Computed values

r²SCAN predicts that Ga4Al3P3As4 [Imm2] has a formation energy of -0.56 eV per atom.

HSE06 predicts that CdNi$_5$P [P4/mmm] has a formation energy of -0.20 eV per atom.

rSCAN gives Hf$_3$N$_6$WZr$_2$ [P3m1] (remark: doubtful: it includes the strain energy of another functional's geometry) a formation energy of -1.60 eV per atom.

r²SCAN predicts that CaWO3 [Imma] has a formation energy of -2.52 eV per atom.